trigonal ordered Mg0.5Cd0.5S (P3m1, #156), keeping the MgZnS2 lattice by SCAN+rVV10 → electron effective mass m* 0.23 m_0
rhombohedral InLuO3 (R3c, #161) by HSE06 hybrid DFT → elastic constant C44 69.41 GPa, Poisson's ratio (Hill) 0.319, isotropic aggregate VP 5.515 km s⁻¹, isotropic aggregate VS 2.846 km s⁻¹, ΘD (elastic) 401.1 K
C18H4Cl4Sb4S4 (P-1) by HSE06+D3 (remark: doubtful: it relaxed to a cell whose proportions differ from the given one's by over 8%) → calculated band-gap energy 1.62 eV
orthorhombic CsF7Y2 (Cmmm, #65) by AK13 (remark: doubtful) → directional harmonic mean hole mass ⟨1/mh*⟩⁻¹ 3.764 m_0